* Na2CeCuF8 in P-1: r²SCAN magnetisation 0.073 T
* CuMn2O6 in P-31m: r2SCAN+U magnetisation 0.42 T, spin polarisation at Fermi level 100 %
* RbCo2RhCl8 in R-3: r2SCAN+U+rVV10 magnetisation 0.25 T
* Rb3Cd2O4 in C2/m: r²SCAN magnetisation 0.061 T, spin polarisation at Fermi level -100 %
* FeRhPd2Pt2 in Pmc21: r²SCAN magnetisation 0.66 T, spin polarisation at Fermi level -1 %
* MgRhGa in I4mm: r²SCAN magnetisation 0.065 T, spin polarisation at Fermi level 19 %
* CsOsNbO6 in Imma: r²SCAN magnetisation 0.17 T, spin polarisation at Fermi level 100 %
* Ba3YAl2O8 in P2/c: r²SCAN magnetisation 0.052 T
* Sc5Pd2Pt in I4/mcm: r²SCAN magnetisation 0.033 T, spin polarisation at Fermi level -3 %
* SrNiAs in P6_3/mmc: r²SCAN magnetisation 0.042 T, spin polarisation at Fermi level -51 %
* Ti5CoSn3 in P6_3/mcm: r²SCAN magnetisation 0.026 T, spin polarisation at Fermi level 0.0 %
* Ba3Np2N6 in I4/mmm: r²SCAN magnetisation 0.024 T, spin polarisation at Fermi level 6 %
* Na4La3NpTe8 in R-3m: r2SCAN+rVV10 magnetisation 0.086 T
* K2CrNp2S6 in C2/m: r2SCAN+rVV10 magnetisation 0.40 T
* Cs4AcU3Se8 in R-3m: r2SCAN+rVV10 magnetisation 0.19 T
* Tl2U2SnTe6 in C2/m: r2SCAN+rVV10 magnetisation 0.11 T, spin polarisation at Fermi level 100 %